Computed values

HSE06 on r²SCAN geometries gives a Zn atom (bonded to 5 O; 3.95 Å from the defect) at interstitial H (charge -1; as a hydroxyl; nearest metals Ga at 2.7 Å, In at 2.8 Å, In at 2.8 Å, Zn at 2.9 Å and In at 2.9 Å) in amorphous InGaZnO4 (remark: such values missed their lab check; a learned potential made the glass; it may ionize in a larger cell; metals trap two of the electrons, and in HSE06 such forms are almost never as stable as charge +1) a ⁶⁷Zn quadrupolar coupling constant C_Q of 20.2 MHz.